Computed values

With derived from Eliashberg theory (on r2SCAN's linear response, with PBEsol's spin-orbit correction), we obtain for NbWTc₂ (space group Fm3̄m) (spin-orbit: if heavy) a clean-limit depairing current density of 91 MA/cm².
Calculations on HfZrSb (space group Pnma) with derived from Eliashberg theory (on r2SCAN's linear response, with PBEsol's spin-orbit correction) yield a clean-limit depairing current density of 3 MA/cm².